TlAgCdS2 in P2/c by r2SCAN => m_h* (harmonic average over directions) 0.943 m0
dehydroxylated pyrophyllite (Al2Si4O11) in P-1 by r2SCAN+D3(BJ) => m_h* (harmonic average over directions) 4.063 m0
hexagonal trilithium nitride in P6/mmm by PBEsol => m_h* (harmonic average over directions) 1.348 m0
orthorhombic CH3Cl3Sn in Pnma, at 6 GPa by rVV10 (remark: doubtful) => m_h* (harmonic average over directions) 1.339 m0
C10H22 in P-1, at 1.5 GPa by HSE06+D3 (remark: doubtful) => m_h* (harmonic average over directions) 2.103 m0
monoclinic Na3Cs2Br5 in C2/m by r2SCAN (remark: doubtful) => m_h* (harmonic average over directions) 1.576 m0
Mg4Zn3O7 in R-3m, at 2 GPa by LDA => m_h* (harmonic average over directions) 1.158 m0
BePb3Te3S in R3m by TPSS => m_h* (harmonic average over directions) 0.370 m0
AlGaTe2 in Cm, +1.5% biaxial strain in the (001) plane by r2SCAN+D3(BJ) => m_h* (harmonic average over directions) 0.286 m0, energy relative to the unstrained structure 3.751 meV atom⁻¹, mean in-plane stress (negative in compression) 1.265 GPa
triclinic C8H5ClN4 in P-1, at 3 GPa by LDA => m_h* (harmonic average over directions) 2.091 m0
monoclinic Zr2HfS3Se3 in Cm, +1.6% biaxial strain in the (001) plane, other dimensions held by rev-vdW-DF2 => m_h* (harmonic average over directions) 0.689 m0, energy relative to the unstrained structure 5.224 meV atom⁻¹, mean in-plane stress (negative in compression) 2.243 GPa
CSe2 in P42/mnm by HSE12s (remark: doubtful) => m_h* (harmonic average over directions) 1.065 m0